Simulation summary

- Mg3Al2Se6 (space group R3): HSE06 heat of formation -1.21 eV atom⁻¹
- Th4GeAs3 (space group Pm-3m): r2SCAN+rVV10 heat of formation -1.45 eV atom⁻¹
- BaBe(PO4)F (space group Cc): r2SCAN heat of formation -3.18 eV atom⁻¹
- Li4BiInO6 (space group C2): r2SCAN heat of formation -1.77 eV atom⁻¹
- GdCoRu (space group Imma): r2SCAN heat of formation -0.20 eV atom⁻¹
- ordered BeGe0.5Si0.5P2 (space group I-4): r2SCAN heat of formation -0.40 eV atom⁻¹
- Lu6WO12 (space group R-3): r2SCAN heat of formation -3.60 eV atom⁻¹
- HfCrSi (space group Pnma): r2SCAN heat of formation -0.60 eV atom⁻¹
- hexagonal PdTe: PBEsol heat of formation -0.38 eV atom⁻¹ [experiment: formation enthalpy = -37.7 kJ/mol (kotulskite, 298.15 K)]
- Na2Mg5Si4O14 (space group P-1): r2SCAN+U heat of formation -2.99 eV atom⁻¹
- CuGe2As3 (space group Cc): PBEsol heat of formation -0.01 eV atom⁻¹
- Fe3AlC (space group R-3m): r2SCAN heat of formation -0.03 eV atom⁻¹
- La3BiO (space group Pm-3m): r2SCAN+rVV10 heat of formation -1.71 eV atom⁻¹
- LiSi2N3 (space group Cmc21): r2SCAN+rVV10 heat of formation -1.37 eV atom⁻¹
- Zn2GeO4 (space group Pnma): HSE06 heat of formation -1.64 eV atom⁻¹
- Ag2NiO2 (space group C2/m): r2SCAN heat of formation -0.61 eV atom⁻¹
- 2H-MoSe2: r2SCAN+rVV10 heat of formation -0.75 eV atom⁻¹ [experiment: formation enthalpy = -234.4 kJ/mol (298 K, fluorine combustion calorimetry)]
- V2MoRu (space group Fm-3m): r2SCAN heat of formation -0.31 eV atom⁻¹
- Li3ScO3 (space group R-3): r2SCAN heat of formation -2.66 eV atom⁻¹
- Sr2Pd3Bi5 (space group Cmc21): r2SCAN+rVV10 heat of formation -0.56 eV atom⁻¹
- LaAuCd (space group P-62m): r2SCAN heat of formation -0.74 eV atom⁻¹
- RbNdTe4 (space group P4/nbm): r2SCAN heat of formation -1.15 eV atom⁻¹
- ThPtP (space group P-6m2): r2SCAN heat of formation -1.49 eV atom⁻¹
- NbFeSb half-Heusler: r2SCAN heat of formation -0.26 eV atom⁻¹
- CuPt-ordered GaAlAs2 (space group R3m): r2SCAN+rVV10 heat of formation -0.52 eV atom⁻¹
- Na2CeO3 (space group C2/c): r2SCAN heat of formation -2.67 eV atom⁻¹
- B2 MnZn (space group Pm-3m): r2SCAN heat of formation -0.11 eV atom⁻¹
- Li2CN2 (space group I4/mmm): HSE06 heat of formation -0.69 eV atom⁻¹
- Zr5Co4Ni (space group P4/mmm): r2SCAN heat of formation -0.31 eV atom⁻¹
- Ti3Co4Cu (space group R-3m): revTPSS heat of formation -0.33 eV atom⁻¹
- HfNiBi (space group Pmma): r2SCAN heat of formation -0.39 eV atom⁻¹
- CuMg2InSe4 (space group Cm): r2SCAN heat of formation -0.98 eV atom⁻¹